First-principles data

H_O in a-GaZnO (Ga:Zn = 2:1), mean over 7 sites with 3 Ga around the site, Fermi level at the conduction band minimum, against ½O2 and ½H2 | HSE06 hybrid DFT (remark: a learned potential made the glass; not checked against measurements) | energy required to form the defect in charge state +1: 4.30 eV
β-Si3N4 (0001) facet functionalized with NH2 at 6.0/nm² and NH at 6.0/nm², Hf atom (in a molecule with no bond to the surface; bonded to 3 N and 5 C) of intact adsorbed HfCp(NMe2)3, surface coverage 0.67 nm⁻² | r²SCAN ΔSCF on r²SCAN+rVV10 geometries (remark: its lab check passed, but had no case like this; its calibration, in a metal, may not carry over; less sure for a transition metal in a compound) | Hf 4f7/2 binding energy (referenced to the vacuum level of the adsorbate-free surface, calibrated to one measured line): 19.75 eV
hydroxylated (101) surface of α-cristobalite SiO2, 4.9 OH nm⁻², all single silanols, reaction O-SbCl2* + H → O-SbCl* + HCl (ligand's removal by a hydrogen atom; following O-H* + SbCl3 → O-SbCl2* + HCl; the grafted Sb is bonded to one O of the surface), 1.63 nm² supercell | transition-state theory on r²SCAN+rVV10 (remark: not checked against measurements) | log10 of the reaction rate per free site in s⁻¹ from the gas at 1 Torr and 100 °C: 5.4 | log10 of the reaction rate per free site in s⁻¹ from the gas at 1 Torr and 200 °C: 5.4 | log10 of the reaction rate per free site in s⁻¹ from the gas at 1 Torr and 300 °C: 5.4 | log10 of the reaction rate per free site in s⁻¹ from the gas at 1 Torr and 400 °C: 5.4
rutile SnO2 [P42/mnm], Zn on Sn's site, net spin 1 μB at charge -1 and 0 μB at charge -2 | HSE06 + one-dimensional multiphonon theory (remark: the carrier changes its orbital on the way; from an extrapolated curve; near or past the s-wave limit, so it only shows fast capture; such values missed their lab check badly, and real capture can be far faster) | direct MPE hole capture cross section at 300 K (initial charge -2): 2.9e-12 cm² | direct MPE hole capture cross section at 150 K (initial charge -2): 6.4e-12 cm² | direct MPE hole capture cross section at 450 K (initial charge -2): 1.7e-12 cm² | Cp (300 K, direct multiphonon capture, defect charge q = -2 before capture): 2.9e-05 cm³/s | apparent activation energy Eσ for hole capture at charge -2, from the cross-section near 300 K: -0.03 eV
2×2 adatom structure of clean Si(111), band of the scissor of SiH2 bonded to C and Si (one mode per cell) at the reacting site after the step SiH3CH3(g) → SiH2CH3* + H* (at an adatom and the nearest rest atom (bare Si and bare Si)), 1.5 nm² surface cell | DFT (PBEsol) (remark: not checked against measurements; the product may have lower forms) | IR intensity per cell with the field normal to the surface: 0.7 km/mol
adsorbed Mg cluster of size n = 4 on Ta(110), unreacted with the surface | RPBE (remark: the same calculation in r2SCAN+rVV10 missed its lab check; a larger cell may hold a lower, longer shape) | energy of the heaped or upright form relative to the flat-lying form: 1.13 eV
4H-silicon carbide, F_i–Mg_Si complex, 4H polytype, charge +1, spin 1, on the quasi-cubic site of Si, about Cs symmetry, nucleus: Si with 4 C at 1.85 to 1.95 Å and 1 Mg at 2.58 Å, 1.87 Å from the atom with the most spin, mean of 2 alike | DD-PBE0 on HSE06 geometries | spin density integrated over the atom's Voronoi cell: 0.010 electrons
initially clean rutile GeO2(110) with 3.7 O atoms per nm² each replaced by 2 F atoms, 1.07 nm² supercell | r²SCAN+rVV10 (remark: sensitive to the slab's thickness) | N_broken (back bonds, per cell): 0
a-Ga2O3, O atom (bonded to 3 Ga; 3.55 Å from the defect) at interstitial H (charge -1; as a hydroxyl; nearest metals Ga at 2.5 Å, Ga at 2.5 Å, Ga at 2.7 Å, Ga at 3.2 Å and Ga at 3.2 Å) | r2SCAN meta-GGA (remark: not checked against measurements; a learned potential made the glass; metals trap two of the electrons; without the cell's charged background, about 0.2 eV higher per unit of positive charge; with the core hole its sign may differ) | initial-state ΔBE(O 1s) vs. the O mean in the defect-free film: -0.41 eV | initial-state O 1s core-level shift (CLS) from the same atom's binding energy in the pristine structure: -0.59 eV
the reactant complex of the gas-phase protolysis Co(acac)2 + H2O2 → Co(acac)(OOH) + Hacac, quartet; Hacac: acetylacetone (enol), acac: acetylacetonate | PW6B95-D3(BJ)//ωB97X-D3(BJ) (remark: not checked against measurements) | 298 K enthalpy referenced to the isolated reactants: -35.0 kJ mol⁻¹
Mn/Pt(111) (single adatom, B step, triangular microfacet) | DFT (PBEsol) | distance to the closest Pt atom at the foot of the step: 2.49 Å | adatom Bader charge at the step's foot: 0.87 e | Hirshfeld spin moment, absolute value, at the step's foot: 4.18 Bohr magnetons
ideal, defect-free bcc Mo, uniaxial tensile strain perpendicular to (110) at 0 K, no Poisson contraction or shear, minimal cell precluding slip, positive in tension | r2SCAN meta-GGA | tensile stress at 0% strain: -0.1 GPa | tensile stress at 3% strain: 11.5 GPa | tensile stress at 6% strain: 21.1 GPa | tensile stress at 9% strain: 28.9 GPa | tensile stress at 12% strain: 34.6 GPa | tensile stress at 15% strain: 38.7 GPa
amorphous In-Ga-Zn oxide (In:Ga:Zn = 3:1:1), Zn atom (bonded to 4 O; 3.29 Å from the defect) at an O vacancy (charge +2; the missing O was bonded to 4 In; nearest metals In at 2.2 Å, In at 2.4 Å, In at 2.5 Å, In at 2.8 Å and Zn at 3.3 Å) | r2SCAN meta-GGA (remark: not checked against measurements; a learned potential made the glass; includes a lasting rearrangement of the glass; without the cell's charged background, about 0.2 eV higher per unit of positive charge; with the core hole its sign may differ) | initial-state ΔBE(Zn 1s) vs. the Zn mean in the defect-free film: -0.51 eV | initial-state Zn 1s core-level shift (CLS) from the same atom's binding energy in the pristine structure: -0.06 eV
amorphous Ga-Zn oxide (Ga:Zn = 1:2), Zn atom (bonded to 4 O at 1.92 to 1.96 Å), defect-free, quenched sample 3 | LAK on r²SCAN geometries (remark: such values missed their lab check; a learned potential made the glass) | C_Q(⁶⁷Zn): 20.7 MHz
amorphous 2:1:2 indium-gallium-zinc oxide, O vacancy holding one H (charge +1) | r2SCAN meta-GGA (remark: not checked against measurements; a learned potential made the glass; with the core hole its sign may differ; some sites include a lasting rearrangement of the glass) | site-to-site 1σ variation in the initial-state O 1s CLS for 21 sites, each an average over O within 4 Å of the defect, relative to the same atoms without the defect: 0.09 eV
H interstitial in amorphous In-Sn-Zn-O (In:Sn:Zn = 1:1:1), charge -1, hydroxyl O bonded to Zn at 2.05 Å and In at 2.18 and 2.58 Å, next O at 1.59 Å from H | r2SCAN meta-GGA (remark: a learned potential made the glass; this method's wavenumbers just missed their lab check) | harmonic O-H stretching frequency: 3064 cm-1 | O-H bond length: 0.996 Å | Bader net charge on hydrogen: 0.61 e